Calculated properties

We ran r2SCAN meta-GGA on Ti4NbIn3 (space group Cmmm) and found that its density is 7.08 g/cm³, its energy above competing phases is 12 meV/atom, its cohesive energy is 4.27 eV/atom and its states at Fermi level is 0.37 per eV per atom.

We ran r2SCAN meta-GGA on AgCu8 (space group I4/mmm) and found that its density is 9.38 g/cm³, its energy above competing phases is 45 meV/atom, its cohesive energy is 3.74 eV/atom and its states at Fermi level is 0.29 per eV per atom.

When TlKSe3 (space group Cmc21) is calculated with r2SCAN meta-GGA, the density is 5.26 g/cm³, the energy above competing phases is 16 meV/atom and the cohesive energy is 2.73 eV/atom.

We ran r2SCAN meta-GGA on GaCo5Mn4 (space group P4/mmm) and found that its density is 8.37 g/cm³, its energy above competing phases is 60 meV/atom, its cohesive energy is 4.08 eV/atom and its states at Fermi level is 0.63 per eV per atom.

When NiMgGe2O6 (space group C2/c) is calculated with r2SCAN+U, the density is 4.98 g/cm³ and the energy above competing phases is 13 meV/atom.

We ran r2SCAN meta-GGA on IrBiSr2O6 (space group R-3) and found that its density is 7.81 g/cm³, its energy above competing phases is 52 meV/atom and its cohesive energy is 4.90 eV/atom.

We ran r2SCAN+rVV10 on Al5Sb3Te3 (space group Pmm2) and found that its density is 4.36 g/cm³, its energy above competing phases is 7 meV/atom and its cohesive energy is 3.51 eV/atom.

When MnAg2SiSe4 (space group Pc) is calculated with r2SCAN meta-GGA, the density is 5.13 g/cm³, the energy above competing phases is 4 meV/atom and the cohesive energy is 3.46 eV/atom.

We ran r2SCAN+U on VLiOF3 (space group P21) and found that its density is 3.12 g/cm³ and its energy above competing phases is 12 meV/atom.

We ran r2SCAN+U on CaFeO5As (space group C2/c) and found that its density is 4.28 g/cm³ and its energy above competing phases is 12 meV/atom.

When Zn2HfO4 (space group C2/m) is calculated with r2SCAN+rVV10, the density is 7.14 g/cm³, the energy above competing phases is 79 meV/atom and the cohesive energy is 5.59 eV/atom.

We ran r2SCAN+U on GaFeBi2O6 (space group P1) and found that its density is 7.95 g/cm³ and its energy above competing phases is 20 meV/atom.